Computed values

GGA-PBEsol run on BaPdO3 [P63/mmc] finished: m_h* (harmonic average over directions) = 2.917 m0, highest zone-center phonon frequency of the computed cell = 597.8 1/cm
r²SCAN run on LaRbSe₂ [P-3m1] finished: κ_l,avg (300 K) = 2.168 W/(m K), lattice thermal conductivity perpendicular to the c axis at 300 K = 2.639 W/(m K), lattice contribution to the c-axis thermal conductivity at 300 K = 1.227 W/(m K), mean phonon thermal conductivity κ_ph at 300 K, excluding phonon-isotope scattering = 2.185 W/(m K)